First-principles data

## diamond (carbon), substitutional Tc, charge -1, atom: C with 3 C at 1.50 Å and 1 Tc at 1.82 Å, 1.8 Å from the defect
HSE06 ΔSCF on r2SCAN geometries results
remark: such values missed their lab check; one k-point can split like atoms by about 0.3 eV
C 1s core-level binding energy shift from the defect-free crystal: -2.91 eV

## gas-phase ligand exchange YCp3 + Al(CH3)3 → Y(CH3)Cp2 + Al(CH3)2Cp
PW6B95-D3(BJ)//ωB97X-D3(BJ) results
remark: not checked against measurements
enthalpy of reaction at 298 K: 122.7 kJ/mol

## Al-terminated NiAl(100) slab with adsorbed acac, 1.49 nm² cell, acac: acetylacetonate
RPBE//rev-vdW-DF2 results
remark: not checked against measurements
ΔEf per adsorbate at θ = 0.7 nm⁻² (ref. CH4(g), H2O(g), H2(g)): 4.11 eV
ΔEf per adsorbate at θ = 1.3 nm⁻² (ref. CH4(g), H2O(g), H2(g)): 4.04 eV
ΔEf per adsorbate at θ = 2.0 nm⁻² (ref. CH4(g), H2O(g), H2(g)): 4.12 eV
ΔEf per adsorbate at θ = 2.7 nm⁻² (ref. CH4(g), H2O(g), H2(g)): 4.25 eV
ΔEf per adsorbate at θ = 3.3 nm⁻² (ref. CH4(g), H2O(g), H2(g)): 4.73 eV

## AlSb [F-43m], interstitial Pt
HSE06 results
remark: a lower state may be missing; spin-orbit coupling matters here, and is left out; less sure for a partly filled d or f shell; a charge may not be stable; this method missed its lab check
(-2/0) transition level above the valence band: 1.48 eV
(-2/0) transition level below the conduction band: 0.27 eV

## ZnInGaO4 (indium gallium zinc oxide) [No. 160], Zn-site Er, ordered approximant, net defect charge +1 e, 1×10²⁶ defects/m³, e-ph scattering omitted
r2SCAN + T-matrix and Boltzmann transport results
remark: this method missed its lab check on dopants that give free carriers; the defect's scattering is probably a little low; the real, disordered material conducts heat much less well
average defect scattering rate of 0.5 THz phonons from the force-constant difference alone: 0.037 ns⁻¹
average defect scattering rate of 1 THz phonons from the force-constant difference alone: 0.56 ns⁻¹
average defect scattering rate of 1.5 THz phonons from the force-constant difference alone: 4.6 ns⁻¹

## cubic boron arsenide [No. 216], complex of B-site Si and a B vacancy defect, minimum-energy configuration at every charge state
r2SCAN results
remark: not checked against measurements
(-2/-1) double acceptor level above the valence band: 0.96 eV
pressure derivative of the (-1/-2) level position above the valence-band maximum: 1 meV/GPa
pressure dependence of the (-1/-2) level depth below EC, d(EC − ET)/dP: -8 meV/GPa

## Al(CH3CH(CH2)CH3)Cl* → Al(CH3CH(CH2)CH3)* + Cl* on Al-terminated Ni2Al3(10-11)
harmonic transition-state theory on optB88-vdW//rev-vdW-DF2 results
remark: the same calculation in rev-vdW-DF2 missed its lab check on barriers
log10 of the rate constant of the forward reaction in s⁻¹ at 200 °C: 12.2
log10 of the rate constant of the forward reaction in s⁻¹ at 300 °C: 12.3
log10 of the rate constant of the forward reaction in s⁻¹ at 400 °C: 12.3
log10 of the reverse reaction rate per site in s⁻¹ at unit coverages and 300 °C: 8.3

## NbAl3 (niobium trialuminide) [No. 139], Nb-site Re, element-rich limits at μi = μi(pure element) or where a vacancy formation energy reaches zero, other compounds neglected
r2SCAN results
remark: not checked against measurements
heat of solution of bulk rhenium at the Nb-rich limit: 1.21 eV
heat of solution of bulk rhenium at the Al-rich limit: -0.71 eV